DFT results

- Bi2GeO5 (space group Cmc21), (310) surface, top layer O, then O, from the bulk band edges: r2SCAN E_vac − E_VBM 6.77 eV
- Na2TiCl4 (space group Pbam), (010) surface, top layer Na, then Cl, from the bulk band edges: r2SCAN+U E_vac − E_VBM 4.70 eV
- CsLa2CuSe4 (space group Cmcm), (130) surface, top layer half a plane of Cu, then Cs, from the bulk band edges: r2SCAN+rVV10 E_vac − E_VBM 4.19 eV
- Na2(NH3)2B12H12 (space group P-3m1), (0001) surface, top layer 3 H, then N and 3 H, from the bulk band edges: HSE06 E_vac − E_VBM 6.18 eV
- AgSiTeO6 (space group C2/c), (010) surface, ending in Si over 2 O and 2 O, from the bulk band edges: r2SCAN E_vac − E_VBM 6.28 eV
- BeGeAsP (space group Cc), (010) surface, top layer GeAs, then BeP, from the bulk band edges: r2SCAN E_vac − E_VBM 5.29 eV
- cavoite (CaV3O7), (201) surface, top layer O (out of VO), then O, CaO2, CaVO2, V (out of VO) and 2 O, from the bulk band edges: HSE06 E_vac − E_VBM 6.68 eV
- K3FeO3 (space group C2/m), (001) surface, top layer half a plane of K, then K, from the bulk band edges: r2SCAN+U (remark: The ionisation energy lies outside the usual range, so it may be wrong) E_vac − E_VBM 1.72 eV
- thortveitite-type Ca2As2O7 (space group C2/m), (110) surface, top layer 2 O, then Ca, from the bulk band edges: r2SCAN E_vac − E_VBM 6.85 eV
- Mg3Ta6O11 (space group P-3m1), (0001) surface, top layer Mg, then Mg and 3 O, from the bulk band edges: HSE06 E_vac − E_VBM 3.99 eV
- SrRuO3 (space group Cm), (20-1) surface, ending in SrO over 2 O, from the bulk band edges: r2SCAN E_vac − E_VBM 3.75 eV
- MgGa2GeN4 (space group I-42m), (110) surface, ending in N over 2 Ga, from the bulk band edges: HSE06 E_vac − E_VBM 6.93 eV
- RbNTeO3F4 (space group P-1), (100) surface, top layer O, then O, half a plane of N2F4 and Rb, from the bulk band edges: r2SCAN E_vac − E_VBM 8.04 eV
- BaYFe2O5 (space group P4/mmm), (112) surface, top layer Fe, then 2 O, from the bulk band edges: r2SCAN+U E_vac − E_VBM 3.21 eV
- La2SiO5 (space group C2/c), (20-1) surface, top layer half a plane of O, then O, from the bulk band edges: HSE06 E_vac − E_VBM 6.95 eV
- PbFCl-type LaSF, (001) surface, top layer S, then La, from the bulk band edges: HSE06 E_vac − E_VBM 6.99 eV
- Sb2S3 (space group P-1), (001) surface, top layer S, then S and Sb, from the bulk band edges: r2SCAN+rVV10 E_vac − E_VBM 5.60 eV
- Y5Ru2O12 (space group C2/m), (100) surface, top layer Y, then Y and 2 O, from the bulk band edges: HSE06 E_vac − E_VBM 4.22 eV
- ordered AlSb0.5P0.5 (space group I-42d), (001) surface, top layer half a plane of Al, then SbP, from the bulk band edges: r2SCAN+rVV10 E_vac − E_VBM 5.71 eV
- cristobalite-like GeSe2 (space group I-42d), (112) surface, top layer 0.5 Se (out of 2 Se), then Ge, from the bulk band edges: r2SCAN+rVV10 E_vac − E_VBM 5.73 eV
- Zn3GaAlSe6 (space group R3), (11-20) surface, top layer Zn, then Zn2Se3, from the bulk band edges: HSE06 E_vac − E_VBM 6.42 eV
- Ca2CoIrO6 (space group P21/c), (010) surface, ending in O over O, pattern: 2 of 2 that end so, from the bulk band edges: r2SCAN+U E_vac − E_VBM 6.25 eV
- La3Y13O24 (space group C2), (21-1) surface, top layer 3 O, then 6 O, from the bulk band edges: HSE06 E_vac − E_VBM 6.44 eV
- PrHo3S6 (space group P21/m), (100) surface, top layer S, then Ho, from the bulk band edges: r2SCAN (remark: 4f levels left out) E_vac − E_VBM 5.33 eV